Computed values

According to rev-vdW-DF2//r²SCAN+rVV10, H2 adsorbed on methylated amorphous SiO2 (a model of SiOCH), with 2.8 Si-CH3 and 1.4 OH per nm², carrying the product of O-H* + MoF6 → O-MoF5* + HF (1.45 nm² cell) (remark: not checked against measurements; one patch of a glass that a learned potential made; the slab may have a lower form) has a molecular ΔE_ads (negative for binding) of -0.11 eV.